DFT results

Calculations on a Si atom (bonded to 1 C at 1.86 Å and 3 Si at 2.33 to 2.40 Å; bonded to the added C; 0.7 Å into the Si from the interface) at a Si dangling bond (backed by three Si, a model of the Pb1 centre) with added CH3 (charge 0; 0.5 Å into the amorphous SiO2 from the interface) in a stack of SiO₂/Si(001) interface with PBEsol ΔSCF on HSE06 geometries (remark: atoms' shifts narrowly missed their lab check; one small model of the interface; the frozen core made Si's shifts 12% too large in test molecules) yield a Si 2p XPS chemical shift from the mean binding energy inside the defect-free silicon of 0.04 eV, an initial-state component of the Si 2p binding-energy shift, referenced to the average peak position inside the pristine silicon of -0.30 eV and a Si 2p final-state shift, referenced to the mean peak position in the interior of the pristine Si of 0.34 eV.
With r2SCAN+rVV10, we obtain for an anatase cell of 16 TiO₂ units with 1 Sc and 1 Sb occupying Ti positions (most stable configuration found, fully relaxed, Pm symmetry, ideal anatase axes, a ≤ b) (remark: not checked against measurements) a unit-cell edge length a of 3.793 Å, a lattice parameter b of 3.796 Å, a lattice constant c of 9.627 Å and a volume per f.u. of 34.65 Å3.